Simulation summary

InMe3 adsorbed on chlorinated rutile TiO2(110), with 2.6 terminal Cl and 2.6 bridging Cl per nm², coverage 0.87 per nm², reacted: split into InCH3 (on Cl and O) and C2H6 (unbound), 2 In-C bonds opened and 1 C-C bond formed; HSE06-D3//r²SCAN+rVV10 (remark: not checked against measurements; depends on the slab's thickness; other products may be lower); adsorption energy with surface reaction, referenced to the gas-phase molecule (exothermic negative) -2.81 eV
removal of one fluorine atom from an isolated SiF3(OCH2CF3) molecule to leave SiF2(OCH2CF3); ωB97M-V//ωB97X-D3(BJ) (remark: not checked against measurements); ΔE_diss(0 K) 7.02 eV
gaseous SnH(NMe3), name: hydrido(trimethylamine)tin; ωB97M-V//ωB97X-D3(BJ) (remark: not checked against measurements); IP_ad 5.82 eV
gas-phase dissociation Mg(NH2)(NEt2)⁻ → Mg(NH2) + NEt2⁻; ωB97M-V//ωB97X-D3(BJ) (remark: not checked against measurements); ΔE_diss(0 K) 2.47 eV
exchange reaction Rh(CH2CHCH2)(CO)2(g) + BH3(g) → RhH(CO)2(g) + BH2CH2CHCH2(g); ωB97M-V//ωB97X-D3(BJ) (remark: not checked against measurements); heat of reaction ΔH at 298 K 90.9 kJ mol⁻¹; Gibbs free energy change for the reaction at 100 °C and 1 bar 71.9 kJ mol⁻¹; Gibbs free energy change for the reaction at 200 °C and 1 bar 66.6 kJ mol⁻¹; Gibbs free energy change for the reaction at 300 °C and 1 bar 61.3 kJ mol⁻¹; Gibbs free energy change for the reaction at 400 °C and 1 bar 55.9 kJ mol⁻¹
decomposition of HCOOH* to HCOO* + H* on the (110) surface of molybdenum precovered with ethylbenzene at 1.7 molecules per square nanometer, 1.75 nm² cell, PhEt: ethylbenzene; optB88-vdW//rev-vdW-DF2 (remark: not checked against measurements; the search may have missed a lower arrangement of the layer); energy of reaction with all species adsorbed separately -1.19 eV
InGaZnO4 (space group P2/m), Ag on the Ga site (Ag_Ga), cation-ordered cell, M = 0 μB at charge 0, M = 1 μB at charge -1; HISS (remark: such values missed their lab check); vertical emission energy for recombination of a conduction band electron with the defect in charge state 0 1.14 eV; E_opt (vertical), electron photoionization to the conduction band from charge -1 3.28 eV; vertical luminescence energy for valence-band hole capture, initial defect charge -1 0.76 eV; E_abs for hole photoemission to the valence band from q = 0 (vertical) 2.91 eV
clean Ir(111), C atom (in C10H8Ru; bonded to H, 2 C and Ru; C-C 1.42 to 1.43 Å, C-Ru 2.18 Å; one of 4 alike) of reacted RuCp2 (split into C10H8Ru (on Ir) and 2 × H (on Ir)), θ = 0.98 nm⁻²; PBEsol ΔSCF on r²SCAN+rVV10 geometries (remark: not checked against measurements; other products may be lower; a charge-transfer final state, so the main line may lie higher); C 1s core-level shift (CLS) referenced to C with one H, 2 C and one Ru as neighbors in the free ruthenocene molecule, with the adsorbate-free substrate's work function added 0.62 eV